1. InGaZnO₄ (amorphous, low density, 5.24 g/cm³), In atom (with a share of the trapped electrons; neighbours O at 2.16, 2.18 and 2.19 Å; nearest metal Ga at 3.07 Å; 2.86 Å from the defect) at interstitial H (charge -1; as a hydroxyl; nearest metals Zn at 2.4 Å, In at 2.7 Å, Zn at 2.8 Å, In at 2.9 Å and In at 2.9 Å): DFT-r2SCAN (remark: such values missed their lab check, which had only other elements; a learned potential made the glass; it may ionize in a larger cell; metals trap two of the electrons, and in HSE06 such forms are almost never as stable as charge +1) ¹¹⁵In NQCC (C_Q) -111 MHz, asymmetry η_Q of the quadrupole coupling tensor 0.58